Simulation summary

Within HSE06, a complex of a lattice vacancy and substitutional selenium in c-elemental silicon (charge +1, spin 1/2, about Cs symmetry, nucleus: Si with 3 Si at 2.36 to 2.48 Å, 3.68 Å from the atom with the most spin, mean of 2 alike) is found to have an integrated spin magnetization in the atom's Voronoi volume of 0.030 electrons, a s-orbital spin population in the atom's PAW sphere of 0.004 electrons, a spin-up minus spin-down p occupation in the atom's PAW sphere of 0.005 electrons and a d-orbital spin population in the atom's PAW sphere of 0.002 electrons.